Calculated properties

Hf5Nb2N7 (space group C2/m) / DFT (PBE) / density 12.09 g/cm³ / mean distance to the nearest neighbour 2.223 Å / lattice constant a 10.58 Å / lattice constant b 3.181 Å / lattice constant c 9.641 Å / β of the conventional cell 95.04 °
BaSnHfZrO6 (space group I-4) / DFT (r2SCAN) / density 7.279 g/cm³ / mean distance to the nearest neighbour 2.205 Å / lattice constant a 5.824 Å / lattice constant c 8.362 Å / mean distance from the Sn site to its 4 nearest neighbours 2.615 Å
CsCl-type cesium auride, -2% uniaxial strain parallel to [110] / DFT (PBE) / density 6.619 g/cm³ / mean distance to the nearest neighbour 3.743 Å / shortest distance from Cs to its first shell of neighbours 3.743 Å / longest distance from Cs to its first shell of neighbours 3.806 Å / mean transverse strain 0.538 %; vs experimental value: unstrained CsAu (CsCl type, Pm-3m): density 7.065 g/cm³
MnCoCl2Br2 (space group C2/m, no. 12) / rVV10 (remark: not the ground state) / density 3.956 g/cm³ / mean distance to the nearest neighbour 2.544 Å / lattice constant a 12.21 Å / lattice constant b 3.718 Å / lattice constant c 6.437 Å / β of the conventional cell 97.97 °
scandium aluminum nitride (Sc2AlN3) (space group C2/m, no. 12) / DFT (PBE) / density 4.163 g/cm³ / mean distance to the nearest neighbour 2.153 Å / lattice constant a 5.384 Å / lattice constant b 9.320 Å / lattice constant c 5.363 Å / β of the conventional cell 109.6 °
GeSc2Te4 (space group I-4m2, no. 119) / DFT-LDA / density 5.853 g/cm³ / mean distance to the nearest neighbour 2.861 Å / lattice constant a 5.776 Å / lattice constant c 11.44 Å / mean distance from the Sc site to its 6 nearest neighbours 2.878 Å
AlSb (space group F-43m), -2.4% biaxial strain in the (001) plane / DFT (PBE) / density 4.192 g/cm³ / mean distance to the nearest neighbour 2.676 Å / shortest distance from Al to its first shell of neighbours 2.676 Å / longest distance from Al to its first shell of neighbours 2.676 Å / strain normal to the (001) plane 2.217 %; vs experimental value: unstrained AlSb (cubic, F-43m): density 4.26 g/cm³ (298 K)
Pb8SSe5Te2 (space group Pm, no. 6) / rev-vdW-DF2 / density 7.962 g/cm³ / mean distance to the nearest neighbour 3.026 Å / lattice constant a 4.423 Å / lattice constant b 4.407 Å / lattice constant c 25.04 Å / β of the conventional cell 90.17 °